Simulation summary

At the rev-vdW-DF2 level, the reaction MoH2Cp2* → MoH2(cyclo[CCHCHCHCH])(Cp)* + H* on Mo(110) precovered with 1.7 (Cp) per nm² (1.75 nm² cell) shows a r(C···H) of the scissile bond in the transition structure of 1.50 angstrom, an absolute value of the transition-state imaginary frequency, frozen slab of 1126 cm-1, a Bader charge on the adsorbate in the transition state (net) of -1.70 e and a zero-point energy correction to the forward activation energy of -0.15 eV.